DFT results

compound & symmetry & system & method & remark & result \\
\hline
CdSnO3 & R32 & +1.5% biaxial strain in the (0001) plane & DFT-r2SCAN & - & wavenumber of the lowest-lying optical phonon at the Brillouin zone centre (negative if imaginary) 78.24 cm⁻¹ \\
YLuO$_{3}$ & P3m1 & uniaxially strained by +1.6% along [0001] & DFT-PBEsol & - & wavenumber of the lowest-lying optical phonon at the Brillouin zone centre (negative if imaginary) 119.9 cm⁻¹; one-third of the trace of the high-frequency dielectric tensor 4.426; mean long-wavelength refractive index 2.104; refractive index difference n$_{e}$ − n$_{o}$ -0.045 \\
WMoS$_{2}$Se$_{2}$ & P-6m2 & at a pressure of 6 GPa & GFN1-xTB (tight binding) & - & wavenumber of the lowest-lying optical phonon at the Brillouin zone centre (negative if imaginary) 43.70 cm⁻¹ \\
Sc$_{4}$AlGaN$_{6}$ & C2/m & under biaxial strain of +2.4% in the (001) plane & DFT-r2SCAN & - & wavenumber of the lowest-lying optical phonon at the Brillouin zone centre (negative if imaginary) -73.61 cm⁻¹; one-third of the trace of the high-frequency dielectric tensor 8.339; mean long-wavelength refractive index 2.888 \\
SiC2 & P-3m1 & +0.5% biaxial strain in the (0001) plane & Tersoff (force field) & - & wavenumber of the lowest-lying optical phonon at the Brillouin zone centre (negative if imaginary) 267.3 cm⁻¹ \\
HZO & Cmmm & under biaxial strain of -2% in the (001) plane & DFT-PBEsol & - & wavenumber of the lowest-lying optical phonon at the Brillouin zone centre (negative if imaginary) 70.24 cm⁻¹; one-third of the trace of the high-frequency dielectric tensor 4.970; mean long-wavelength refractive index 2.229 \\
cadmium chloride & R-3m & uniaxially strained by -1.5% along [1-100] & PET-OMat-S+D3(BJ) (machine-learned potential) & - & wavenumber of the lowest-lying optical phonon at the Brillouin zone centre (negative if imaginary) 123.6 cm⁻¹ \\
WO3 & Pm-3m & -1% uniaxial strain along [110] & DFT-PBE & - & wavenumber of the lowest-lying optical phonon at the Brillouin zone centre (negative if imaginary) -310.2 cm⁻¹ \\
hafnium oxide & P4$_{2}$/nmc & uniaxially strained by +1% along [001] & DFT-PBE & - & wavenumber of the lowest-lying optical phonon at the Brillouin zone centre (negative if imaginary) 28.86 cm⁻¹ \\
In$_{2}$Al$_{2}$AsSb$_{3}$ & Pmm2 & +1.6% (100) biaxial strain, out-of-plane dimension fixed & PET-OMAD-S (machine-learned potential) & - & wavenumber of the lowest-lying optical phonon at the Brillouin zone centre (negative if imaginary) 42.57 cm⁻¹ \\
W$_{3}$TaFe$_{8}$ & P3m1 & - & EAM (force field) & - & wavenumber of the lowest-lying optical phonon at the Brillouin zone centre (negative if imaginary) 88.82 cm⁻¹ \\
Ba3TaZr2O9 & P4/mmm & - & MACE-MPA-0 (machine-learned potential) & - & wavenumber of the lowest-lying optical phonon at the Brillouin zone centre (negative if imaginary) 65.56 cm⁻¹ \\
ZnPb & Pmma & - & BLYP & - & wavenumber of the lowest-lying optical phonon at the Brillouin zone centre (negative if imaginary) 24.97 cm⁻¹ \\
Fe$_{3}$CoNi & R3m & - & MACE-MPA-0 (machine-learned potential) & - & wavenumber of the lowest-lying optical phonon at the Brillouin zone centre (negative if imaginary) 54.88 cm⁻¹ \\
Ta$_{2}$MoHg & Fm-3m & at a pressure of 8 GPa & PET-OMat-S (machine-learned potential) & - & wavenumber of the lowest-lying optical phonon at the Brillouin zone centre (negative if imaginary) 114.7 cm⁻¹ \\
cubic perovskite potassium tantalate & - & under biaxial strain of -1% in the (001) plane & DFT-PBEsol & doubtful & wavenumber of the lowest-lying optical phonon at the Brillouin zone centre (negative if imaginary) -91.09 cm⁻¹ \\
Co$_{3}$Cu & P-3m1 & - & MEAM (force field) & - & wavenumber of the lowest-lying optical phonon at the Brillouin zone centre (negative if imaginary) 48.71 cm⁻¹ \\
B2 cobalt aluminide & - & under biaxial strain of -0.5% in the (110) plane & EAM (force field) & - & wavenumber of the lowest-lying optical phonon at the Brillouin zone centre (negative if imaginary) 372.5 cm⁻¹ \\
Cd$_{4}$Te$_{3}$Se & P-43m & under biaxial strain of +1.5% in the (111) plane & Stillinger-Weber (force field) & - & wavenumber of the lowest-lying optical phonon at the Brillouin zone centre (negative if imaginary) 75.88 cm⁻¹ \\
Ga$_{2}$AsSb & P3m1 & same cell size and shape as Al$_{2}$AsSb & PET-MAD-S 1.6 (machine-learned potential) & - & wavenumber of the lowest-lying optical phonon at the Brillouin zone centre (negative if imaginary) 57.43 cm⁻¹ \\
Ir5CoSi2Ge & Pm & - & MACE-MPA-0 (machine-learned potential) & - & wavenumber of the lowest-lying optical phonon at the Brillouin zone centre (negative if imaginary) 55.89 cm⁻¹ \\
CoRhNiAl$_{3}$ & P4mm & - & PET-OMat-S (machine-learned potential) & - & wavenumber of the lowest-lying optical phonon at the Brillouin zone centre (negative if imaginary) 128.9 cm⁻¹ \\
HfZrCN & P4/mmm & - & DFT-r2SCAN & - & wavenumber of the lowest-lying optical phonon at the Brillouin zone centre (negative if imaginary) 184.8 cm⁻¹ \\
ScBi$_{2}$AlO$_{6}$ & R3 & - & SevenNet-l3i5 (machine-learned potential) & - & wavenumber of the lowest-lying optical phonon at the Brillouin zone centre (negative if imaginary) 86.99 cm⁻¹ \\